Relaxed structures from a DFT study of atomic N adsorbed on Al-terminated NiAl(100)

They can include metastable forms and reference structures, such as a clean host or a free molecule. Learned potentials proposed many of the starting structures, and made any amorphous part.

A slab (Al48NNi36), relaxed in rev-vdW-DF2 with the first 48 atoms held:
85
Lattice="10.3862 0 0 -3.9947 9.5872 0 0 0 22.5" pbc="T T F"
Al 1.997 0.4 6
Al 5.992 1.198 6
Al -0.399 1.997 6
Al 3.595 2.796 6
Al 7.59 3.595 6
Al 1.198 4.394 6
Al 5.193 5.193 6
Al -1.198 5.992 6
Al 2.796 6.791 6
Al 6.791 7.59 6
Al 0.399 8.389 6
Al 4.394 9.188 6
Ni 0 0 7.44
Ni 3.995 0.799 7.44
Ni 7.989 1.598 7.44
Ni 1.598 2.397 7.44
Ni 5.593 3.196 7.44
Ni -0.799 3.995 7.44
Ni 3.196 4.794 7.44
Ni 7.19 5.593 7.44
Ni 0.799 6.392 7.44
Ni 4.794 7.19 7.44
Ni -1.598 7.989 7.44
Ni 2.397 8.788 7.44
Al 1.997 0.4 8.881
Al 5.992 1.198 8.881
Al -0.399 1.997 8.881
Al 3.595 2.796 8.881
Al 7.59 3.595 8.881
Al 1.198 4.394 8.881
Al 5.193 5.193 8.881
Al -1.198 5.992 8.881
Al 2.796 6.791 8.881
Al 6.791 7.59 8.881
Al 0.399 8.389 8.881
Al 4.394 9.188 8.881
Ni 0 0 10.321
Ni 3.995 0.799 10.321
Ni 7.989 1.598 10.321
Ni 1.598 2.397 10.321
Ni 5.593 3.196 10.321
Ni -0.799 3.995 10.321
Ni 3.196 4.794 10.321
Ni 7.19 5.593 10.321
Ni 0.799 6.392 10.321
Ni 4.794 7.19 10.321
Ni -1.598 7.989 10.321
Ni 2.397 8.788 10.321
Al 3.62 2.754 11.74
Al 1.15 4.401 11.741
Al 5.242 5.186 11.74
Al 2.771 6.833 11.74
Al 2.007 0.4 11.774
Al 6.003 1.179 11.797
Al -0.403 2.007 11.774
Al 7.613 3.592 11.797
Al -1.221 5.995 11.797
Al 6.794 7.58 11.774
Al 0.388 8.409 11.797
Al 4.384 9.187 11.774
Ni 3.196 4.793 12.94
Ni 0 0 13.215
Ni 1.608 2.412 13.224
Ni 4.784 7.176 13.224
Ni 4.023 0.837 13.347
Ni 8.024 1.575 13.254
Ni 5.633 3.169 13.291
Ni -0.774 4.035 13.347
Ni 7.167 5.552 13.347
Ni 0.758 6.419 13.291
Ni -1.633 8.013 13.254
Ni 2.368 8.75 13.347
Al 1.97 0.44 14.638
Al -0.351 1.987 14.638
Al 3.579 2.903 14.57
Al 1.304 4.42 14.57
Al 5.089 5.168 14.569
Al 2.813 6.684 14.57
Al 6.743 7.6 14.639
Al 4.422 9.147 14.638
Al 6.048 1.194 14.677
Al 7.615 3.546 14.677
Al -1.223 6.042 14.677
Al 0.344 8.393 14.677
N 3.197 4.793 15.131
